{"formula": "gadolinium bismuth oxide GdBiO3", "sg": "No. 8", "xc": "DFT (PBEsol)", "lattice constant a [Å]": 8.847, "lattice constant b [Å]": 8.630, "lattice constant c [Å]": 4.425, "β of the conventional cell [°]": 90.15}
{"formula": "Mg-La-Pd-Ga compound MgLaPd2Ga", "sg": "No. 119", "xc": "r2SCAN meta-GGA", "lattice constant a [Å]": 4.131, "lattice constant c [Å]": 11.97}
{"formula": "Ag6SiSO8", "sg": "No. 141", "case": "Au(Ag) defect (4-fold site), 1 out of 12", "xc": "r2SCAN meta-GGA", "lattice constant a [Å]": 6.925, "lattice constant c [Å]": 18.08, "mean distance from the doped site to its 4 nearest neighbours [Å]": 2.568, "change in volume per atom [%]": -0.089}
{"formula": "Cu-Al compound Cu5Al", "case": "film with its surfaces parallel to the (10-10) planes, ~8 Å slab cut parallel to the {11-20} planes of the hexagonal parent structure", "xc": "DFT (PBEsol)", "lattice constant a [Å]": 4.165, "lattice constant b [Å]": 4.418, "mean distance to the nearest neighbour [Å]": 2.467, "height between the outermost atoms [Å]": 6.195}
{"formula": "Mg-Zr-Zn compound Mg2Zr2Zn", "sg": "No. 139", "xc": "r2SCAN meta-GGA", "lattice constant a [Å]": 3.167, "lattice constant c [Å]": 20.52, "density [g/cm³]": 4.783, "mean distance to the nearest neighbour [Å]": 2.975, "shortest distance between two atoms [Å]": 2.891}
{"formula": "Hf6In5Sb", "sg": "Cmmm", "case": "Cd substituting for In (site 2 of 3), 1 in 15", "xc": "r2SCAN meta-GGA", "lattice constant a [Å]": 4.403, "lattice constant b [Å]": 13.33, "lattice constant c [Å]": 8.756, "mean distance from the doped site to its 12 nearest neighbours [Å]": 3.118, "change in volume per atom [%]": -0.183}
{"formula": "Sc2GeS", "sg": "No. 166", "case": "N(S) defect, 1 out of 7", "xc": "r2SCAN meta-GGA", "lattice constant a [Å]": 3.713, "lattice constant c [Å]": 18.90, "mean distance from the doped site to its 6 nearest neighbours [Å]": 2.410, "change in volume per atom [%]": -3.536}
{"formula": "scandium gallium silicide Sc5Ga2Si", "sg": "No. 69", "xc": "r2SCAN meta-GGA", "lattice constant a [Å]": 10.16, "lattice constant b [Å]": 10.16, "lattice constant c [Å]": 12.55}